First-principles data

With rev-vdW-DF2 with spin-orbit coupling, we obtain for a 5-layer stack of WSe2 in AbA CaC AbA BcB CbC stacking (registry given bottom first, anions in caps) (remark: not checked against measurements) a conduction band edge E_c at 0.56 of the Γ–K distance from the zone center, relative to the vacuum level on the upper side of -4.182 eV, a proportion of the conduction-band-edge state localised in layer 1 from the bottom of 14 %, a proportion of the conduction-band-edge state localised in layer 2 from the bottom of 42 %, a proportion of the conduction-band-edge state localised in layer 3 from the bottom of 30 %, a proportion of the conduction-band-edge state localised in layer 4 from the bottom of 12 % and a proportion of the conduction-band-edge state localised in layer 5 from the bottom of 2 %. With r2SCAN+rVV10, we obtain for few-layer MoS2 (5 layers, stacked AbA BaB AbA BaB AbA) (registry given bottom first, anions in caps) (remark: not checked against measurements) a conduction band edge E_c at 0.53 of the Γ–K distance from the zone center, relative to the vacuum level on the upper side of -4.429 eV, a proportion of the conduction-band-edge state localised in layer 1 from the bottom of 8 %, a proportion of the conduction-band-edge state localised in layer 2 from the bottom of 25 %, a proportion of the conduction-band-edge state localised in layer 3 from the bottom of 34 %, a proportion of the conduction-band-edge state localised in layer 4 from the bottom of 25 % and a proportion of the conduction-band-edge state localised in layer 5 from the bottom of 8 %.